## SrHgPaBr6 (P-31c)
r2SCAN+rVV10 results
field gradient Vzz (Sr): 1.03 ×10²¹ V/m²
field gradient's asymmetry (Sr): 0.00
quadrupole coupling size (Sr): 7.59 MHz
highest NQR line (Sr): 1.27 MHz
field gradient Vzz (Br): 6.42 ×10²¹ V/m²
field gradient's asymmetry (Br): 0.77

## Np2O2Cl4F (C2/m)
r2SCAN+U results
net spin moment (with spin-orbit coupling): 4.79 μB per formula unit